Q: What does HSE06 on r2SCAN+rVV10 geometries give for a free-standing (001) slab of monoclinic (P21/c) ZrO2 with 6 cation layers (each surface carrying 4 added H2O per 27 Å²) (remark: this method missed its lab check; some molecules are loosely bound and turn easily; sensitive to the arrangement of H; the k-mesh can miss a band edge)?
A: The IP (bulk VBM, average of both sides) is 7.55 eV.

Q: What does r2SCAN meta-GGA give for a Zn atom (bonded to 5 O; 3.94 Å from the defect) at an O vacancy (charge 0; the missing O was bonded to 2 In and 1 Zn; nearest metals In at 1.8 Å, In at 1.8 Å, Zn at 2.9 Å, Zn at 3.4 Å and Ga at 3.6 Å) in glassy InGaZnO4 (remark: not checked against measurements; a learned potential made the glass; with the core hole its sign may differ)?
A: The initial-state ΔBE(Zn 1s) vs. the Zn mean in the defect-free film is -0.26 eV and the Zn 1s BE shift (initial state only, same atom, defective minus pristine) is 0.03 eV.

Task: estimate the r2SCAN meta-GGA result for a Tc substitutional on Hf in m-HfO2 (N↑ − N↓ equivalent to 1 μB at q = -2 and 0 μB at q = -3) (remark: one charge is never the lowest (negative U); a lower electronic state was found; such energies were too low in their lab check).
Answer: vertical photoionization energy for electron emission from charge state -3 1.48 eV

Q: What does r2SCAN+rVV10 give for an I atom (bonded to Ge of the surface) of reacted SiH2I2 (split into H2ISi (on Ge) and I (on Ge)) on bare Ge(100) p(2×2) surface with tilted dimers (surface coverage 0.78 nm⁻²) (remark: other products may be lower)?
A: The adsorbate–surface I–Ge bond length is 2.58 Å and the height relative to the topmost heavy atom of the surface before adsorption is 1.9 Å.

Task: estimate the rev-vdW-DF2 result for NH3 on Ir(111) (lateral cell area: 1.03 nm²).
Answer: Φ(θ = 3.9 nm⁻²) 2.85 eV, Δq_Bader per adsorbate (mean, negative for electron gain) at 3.9 nm⁻² 0.14 e, Φ(θ = 4.8 nm⁻²) 2.62 eV, Δq_Bader per adsorbate (mean, negative for electron gain) at 4.8 nm⁻² 0.10 e, Φ(θ = 5.8 nm⁻²) 2.46 eV and Δq_Bader per adsorbate (mean, negative for electron gain) at 5.8 nm⁻² 0.07 e

Task: estimate the ωB97M-V//ωB97X-D3(BJ) result for NC4H8 neutral loss (TiCl3(NC4H8)⁻ → TiCl3⁻, gas phase) (ligand: pyrrolidino) (remark: not checked against measurements).
Answer: energy of dissociation at 0 K 3.01 eV

Q: What does HSE06 on r2SCAN geometries give for an In atom (bonded to 5 O; 3.85 Å from the defect) at interstitial H (charge +1; as a hydroxyl; nearest metals In at 2.4 Å, In at 2.6 Å, In at 2.7 Å, In at 2.7 Å and Ga at 2.9 Å) in amorphous InGaO_x (In/Ga = 2/1) (remark: such values missed their lab check, which had only other elements; a learned potential made the glass)?
A: The ¹¹⁵In NMR quadrupolar coupling parameter C_Q is -290 MHz.

Q: What does DFT (PBEsol) give for polar orthorhombic (Pca21) Hf0.5Zr0.5O2 with Gd on 6.25% of the cation sites and compensating vacancies on 1.56% of the O sites ((111)-oriented film at +3% biaxial strain, single Hf15Zr15Gd2O63 special quasirandom structure, lowest unconstrained polarization-switching path found for 32 formula units) (remark: not checked against measurements)?
A: The transition-state energy for polarization switching, relative to the initial polar state is 11.2 meV per formula unit.